At the PBE0-D3(BJ)//ωB97X-D3(BJ) level, the gas-phase DEA reaction C₅F₁₂ + e⁻ → CF₃CF₂CFCF₂CF₃⁻ + F (parent molecule: perfluoropentane) (remark: not checked against measurements) shows a 0 K thermochemical threshold energy of 2.07 eV. At the r2SCAN-D4//ωB97X-D3(BJ) level, the SiCl₃⁺ + Co + 2e⁻ fragmentation channel of gas-phase Co(SiCl₃) under electron ionization (remark: not checked against measurements) shows a 0 K thermochemical threshold energy of 10.54 eV. At the r2SCAN-D4//ωB97X-D3(BJ) level, the gas-phase dissociative ionization e⁻ + SiBrI2 → SiI2⁺ + Br + 2 e⁻ (remark: not checked against measurements) shows a 0 K thermochemical threshold energy of 11.02 eV. At the r2SCAN-D4//ωB97X-D3(BJ) level, the gas-phase dissociative ionization e⁻ + SiH2(NEtMe) → SiH(NEtMe) + H⁺ + 2 e⁻ (remark: not checked against measurements) shows a 0 K thermochemical threshold energy of 15.96 eV.